Computed values

α-cristobalite SiO2(101) slab bearing 4.9 single silanols (≡Si-OH) per square nanometer of surface, band of the Si-O stretch of OH bonded to Si (the higher in wavenumber of 2 such; one mode per cell) at the reacting site before the step O-Hf(C5H5)(NMe2)2* → O-HfH(C5H5)(NMe2)* + MeN=CH2 (earlier: HfCp(NMe2)3 binds at O-H and loses NMe2 as HNMe2), in-plane cell area of 1.6 nm²
functional: r2SCAN+rVV10
mean length of the stretching bonds: 1.609 Å
Cartesian force constant between the bond's two atoms (along the bond): 27.8 eV/Å²
share of the named motion in the band: 77 %

bare Ir(111), band of the antisymmetric C-H stretch of CH3 bonded to Ir (2 modes per cell) at the reacting site after the step SiMe3* → SiMe2* + Me* (earlier: SiMe3(NMe2) dissociates at its bond to NMe2), 1.0 nm² cell
functional: rev-vdW-DF2
remark: the product may have lower forms
mean length of the stretching bonds: 1.101 Å

pristine Mo(110) slab, band of the symmetric C-H stretch of CH3 bonded to three Mo (one mode per cell) at the reacting site after the step NMe2* → NMe* + CH3* (earlier: NMe2 is adsorbed alone), in-plane cell area of 1.1 nm²
functional: r2SCAN+rVV10
remark: the product may have lower forms
mean length of the stretching bonds: 1.120 Å
Cartesian force constant between the bond's two atoms (along the bond): 23.8 eV/Å²

otherwise H-covered Si(110), band of the Ge-Si stretch of SiH3 bonded to Ge (one mode per cell) at the reacting site after the step Si2H6(g) → SiH3* + SiH3* (at two bonded surface atoms (bare Si and bare Ge)), 1.3 nm² cell
functional: r2SCAN+rVV10
remark: the product may have lower forms
mean length of the stretching bonds: 2.397 Å
Cartesian force constant between the bond's two atoms (along the bond): 7.8 eV/Å²

pristine Ru(0001) slab, band of the symmetric N-C stretch of CH3 bonded to N (one mode per cell) at the reacting site after the step SiMe3* → SiMe2* + Me* (earlier: SiMe3(NMe2) dissociates at its bond to NMe2), in-plane cell area of 1.0 nm²
functional: rev-vdW-DF2
remark: the product may have lower forms
mean length of the stretching bonds: 1.467 Å

hydroxylated monoclinic HfO2(-111) slab carrying 2.3 bridging and 2.3 terminal OH groups per square nanometer, band of the Hf-F stretch of F bonded to Hf and Mo (3 modes per cell) at the reacting site after the step O-H* + MoF6 → O-MoF5* + HF, in-plane cell area of 1.3 nm²
functional: r2SCAN+rVV10
remark: other bonds also changed, which the equation doesn't show; the product may have lower forms
mean length of the stretching bonds: 2.083 Å
Cartesian force constant between the bond's two atoms (along the bond): 7.7 eV/Å²

NH2/NH-terminated β-Si3N4(0001) (6.0 NH2 nm⁻², 6.0 NH nm⁻²), band of the Si-N stretch of NH2 bonded to Si (mixed with the motion of the slab's own bonds; 3 modes per cell) at the reacting site after the step N-H* + Hf(MeCp)2Me(OMe) → N-Hf(MeCp)2(OMe)* + CH4, in-plane cell area of 1.5 nm²
functional: rev-vdW-DF2
remark: the product may have lower forms
mean length of the stretching bonds: 1.735 Å

amorphous InGaZnO4 surface carrying 6.9 × 10¹⁴ OH/cm², band of the Ga-O stretch of OH bonded to Ga (the higher in wavenumber of 2 such; one mode per cell) at the reacting site before the step O-H* + HfCl4 → O-HfCl3* + HCl, in-plane cell area of 1.2 nm²
functional: rev-vdW-DF2
remark: one small patch, and a learned potential made the glass
mean length of the stretching bonds: 1.807 Å

bare Rh(111), band of the Rh-C stretch of CH3 bonded to Al and Rh (one mode per cell) at the reacting site before the step Cl* + AlMe2* → AlMe2Cl (earlier: AlMe2Cl monomer dissociates at its bond to Cl), 1.0 nm² cell
functional: GGA-PBEsol
mean length of the stretching bonds: 2.136 Å

bare GaN(10-10) surface, band of the antisymmetric Si-C stretch of CH3 bonded to Si (mixed with the rock of CH3 bonded to Si; the lower in wavenumber of 2 such; one mode per cell) at the reacting site after the step SiMe3(NMe2) → SiMe3* + NMe2*, in-plane cell area of 1.0 nm²
functional: r2SCAN+rVV10
remark: the product may have lower forms
mean length of the stretching bonds: 1.882 Å
Cartesian force constant between the bond's two atoms (along the bond): 13.6 eV/Å²
share of the named motion in the band: 52 %

bare (0001) surface of α-Al2O3, band of the Al-N stretch of N bonded to Al and two C (mixed with the motion of the slab's own bonds; symmetric N-C stretch of CH3 bonded to N; one mode per cell) at the reacting site after the step SiMe2(NMe2)2 → SiMe2(NMe2)* + NMe2*, in-plane cell area of 1.4 nm²
functional: rev-vdW-DF2
remark: other bonds also changed, which the equation doesn't show; the product may have lower forms
mean length of the stretching bonds: 1.834 Å